r2SCAN meta-GGA run on titanium disilicide (space group Fddd), unsupported 1.24-nm-thick nanosheet with (010) faces, made, with a the shortest axis and c the longest, 18 atomic layers, both faces Si-terminated and cut 0.72 Å above the next Ti layer, with 4.9 Cl atoms/nm² adsorbed in an ordered layer on the top face finished: relaxed d_1,2 (top layer = 1) = 0.553 Å, relaxed d_2,3 (top layer = 1) = 0.862 Å, relaxed d_3,4 (top layer = 1) = 0.502 Å